sinoite (disilicon dinitride oxide), complex of C substituting for N and C substituting for N, charge +1, spin 1/2, about C1 symmetry, nucleus: O with 2 Si at 1.59 to 1.63 Å, 2.77 Å from the atom with the most spin by PBEsol on HSE06 geometries (remark: this charge is never the stable one) => isotropic hyperfine parameter a for ¹⁷O -20.6 MHz, A<sub>dip</sub>(¹⁷O) (A∥ = A<sub>iso</sub> + 2A_dip) -4.54 MHz, eQV_zz/h at the ¹⁷O nucleus -4.47 MHz, net spin within the atom's Voronoi cell 0.026 electrons
non-resonant production of the Ge⁺/Cl⁻ ion pair by electron impact on gaseous GeCl by ωB97M-V//ωB97X-D3(BJ) (remark: not checked against measurements) => thermochemical threshold at 0 K 8.14 eV
YF<sub>3</sub> bulk (space group Pnma), etch reaction YF3(s) + 3 C2H6(g) → Y(C2H5)3(g) + 3 HF(g) by r2SCAN+rVV10 => overall reaction energy, normalised to the number of atoms removed 12.97 eV
yttrium-doped Al<sub>0.83</sub>Sc<sub>0.17</sub>N, rocksalt phase, doping level 12.5% of cation sites, stress-free, one quasi-random Al34Sc8Y6N48 cell by DFT-PBEsol (remark: not checked against measurements) => a-axis length 4.266 Å
the gas-phase dissociative ionization e⁻ + GeH3(NHtBu) → GeH2(NHtBu)⁺ + H + 2 e⁻ by PBE0-D3(BJ)//ωB97X-D3(BJ) (remark: not checked against measurements) => thermochemical threshold at 0 K 9.64 eV
the reaction Ta(NH2)F2* → TaF2* + NH2* on N-terminated ε-TaN(10-11) by harmonic transition-state theory on rev-vdW-DF2 (remark: this method missed its lab check on barriers) => log10 of the forward rate coefficient in s⁻¹ at 200 °C 6.9, log10 of the forward rate coefficient in s⁻¹ at 300 °C 8.0, log10 of the forward rate coefficient in s⁻¹ at 400 °C 8.7, log10 of the site-normalized backward rate constant in s⁻¹ at unit coverages, 300 °C 5.6
amorphous In-Ga-Zn oxide (In:Ga:Zn = 5:1:6), O atom (neighbours Zn at 1.90 Å (which has 4 O), Zn at 1.96 Å (4 O), Zn at 1.98 Å (5 O), Zn at 2.03 Å (4 O)), defect-free, quenched sample 2, 1 eV broadening, energy scale calibrated to ZnO's measured peak by LAK with a full core hole on r2SCAN geometries (remark: not checked against measurements; a learned potential made the glass) => oxygen K-edge photoabsorption cross section at peak 1 of 2 1.11 Mb, peak absorption cross section at the oxygen K edge (2nd peak out of 2) 0.55 Mb
amorphous oxide with a metal composition of In:Ga:Zn = 1:2:1, O atom (of a hydroxyl; neighbours Ga at 1.87 Å (which has 4 O), Zn at 1.98 Å (4 O); H at 0.987 Å; 0.99 Å from the defect) at interstitial H (charge +1; as a hydroxyl; nearest metals Zn at 2.4 Å, Ga at 2.4 Å, In at 2.4 Å, Ga at 2.8 Å and In at 2.8 Å), 1 eV broadening, energy scale calibrated to ZnO's measured peak by r2SCAN with half a core hole (remark: such values missed their lab check; a learned potential made the glass) => photon energy at which the O K-edge absorption cross section first reaches 0.25 Mb 534.02 eV, O K-edge XAS centroid (528–548 eV) 540.34 eV, photon energy hν of the single maximum in the O K-edge photoabsorption cross-section 539.5 eV
intermediate in the aqueous cleavage of the Si-O bond of Si(CH=CH2)(OH)2-OSiH3 (a cluster model of a low-k film or a silane's monolayer) by HF2⁻, 3 further explicit waters, etchant at 1 mol/L, associative path; at this point: adduct by B3LYP-D4/C-PCM => Si-O bond distance (bond to the leaving group) 1.727 Å, new-bond length d(Si–F) 1.823 Å, ∠(new bond, bond to LG) 174 degrees
monoclinic HfO2 (space group P21/c), Os on Hf's site, net spin 2 μB at charge 0 and 1 μB at charge -1 by DFT-HSE06 (remark: such energies were too low in their lab check) => vertical emission energy for recombination of a conduction band electron with the defect in charge state 0 1.33 eV, E<sub>abs</sub> for electron photoemission to the conduction band from q = -1 (vertical) 3.01 eV
reaction Ir(EtCp)(cod)(g) + 3/2 Al(CH3)2Cl(g) → IrAl(s) + 1/2 AlCl3(g) + cyclo[C(CCH2)CHCHCHCH](g) + 4 C2H4(g) + 1/4 C2H2(g) + 5/2 CH3(g), cod: 1,5-cyclooctadiene by rev-vdW-DF2 (remark: this method missed its lab check, putting depositions too far uphill) => electronic energy of reaction 7.91 eV, Δ<sub>r</sub>G at 200 °C, p<sub>i</sub> = 1 bar for every gas 2.83 eV, Δ<sub>r</sub>G at 300 °C, p<sub>i</sub> = 1 bar for every gas 1.90 eV, Δ<sub>r</sub>G at 400 °C, p<sub>i</sub> = 1 bar for every gas 0.98 eV
polar o-HfO<sub>2</sub> with 3.12% of the cations replaced by Ba and 1.56% of the O sites left vacant as compensation, clamped to the polar phase's (001) plane at +1% biaxial strain, in its own lowest orientation, one quasi-random Hf31BaO63 cell by HSE06 on r2SCAN+rVV10 geometries (remark: not checked against measurements) => highest occupied energy level vs. that of the ferroelectric Pca2_1 film, aligned on the anions -0.01 eV, anion-aligned conduction band edge, with the polar Pca21 film's conduction band edge as zero 0.07 eV
sublimation Cu3(C5H4F3N2)3(s) → Cu3(C5H4F3N2)3(g) (C5H4F3N2 has SMILES Cc1cc(C(F)(F)F)n[n-]1), molecular crystal, space group Cc, 2 formula units per primitive cell by r2SCAN-D4//rev-vdW-DF2 (remark: the same calculation in rev-vdW-DF2 missed its lab check on differences between like compounds) => energy of sublimation in the static-lattice approximation 182.1 kJ mol⁻¹, subl. enthalpy (298 K, ΔE<sub>static</sub> − 2RT approximation) 177.2 kJ mol⁻¹, dispersion component (D4) of the static energy of sublimation 103.3 kJ mol⁻¹
wurtzite GaN (space group P63mc), Mn on Ga's site next to a vacancy of Ga, net spin 5 μB at charge 0 and 4 μB at charge -1 by DFT-r2SCAN (remark: the spin is unsure; a lower electronic state was found; such energies were too low in their lab check) => vertical emission energy for recombination of a conduction band electron with the defect in charge state 0 1.03 eV, E<sub>abs</sub> for electron photoemission to the conduction band from q = -1 (vertical) 1.77 eV, vertical optical emission energy, defect to valence band, charge -1 before capture 0.60 eV, vertical photoionization energy for hole emission from charge state 0 1.33 eV
non-crystalline Al<sub>2</sub>O<sub>3</sub> with 7.2 OH groups per square nanometre and Mo(=NtBu)2(NMe2) grafted onto O by dimethylamine elimination between Mo(=NtBu)2(NMe2)2 and a surface O-H group, reaction Mo(NtBu)2(NMe2)* + H2 → MoH(NtBu)2* + HNMe2, 2.22 nm² cell, gas at 10 Pa by transition-state theory on HSE06-D3(BJ)//r2SCAN+rVV10 (remark: not checked against measurements; one patch of a glass that a learned potential made; the precursor's own reaction is doubtful; the slab has a lower form) => Arrhenius activation energy of the reaction from the adsorbed state at 250 °C 1.50 eV, log10 of the first-order rate constant for reaction of the adsorbed species, in s⁻¹, at 250 °C -3.9, lg(k<sub>rev</sub>/s⁻¹), T = 250 °C 0.9, E<sub>a</sub>,des of the gaseous product at 250 °C (Arrhenius) 1.02 eV, base-10 logarithm of the product desorption rate constant in s⁻¹ at 250 °C 8.5, log10 of the fraction of impinging molecules that react at 250 °C -16.8
isolated Cl⁰–V⁰ atom pair, lowest electronic state found, relative to the separate atoms by scalar-relativistic Hartree-Fock (remark: not checked against measurements) => pair potential V(r) at r = 1.8 Å -0.189 eV, pair potential V(r) at r = 2 Å -2.578 eV